DFT results

## the reaction HCOOH* → CHOH* + O* on Mo(110) precovered with 2.3 (EtCp) per nm², 1.75 nm² cell
rev-vdW-DF2 results
breaking O-C bond distance at the TS: 1.91 Å
TS imaginary mode frequency with a frozen slab (absolute value): 471 cm^-1
total net Bader charge of the adsorbed species in the TS geometry: -1.31 e
ZPE correction to the forward barrier: -0.06 eV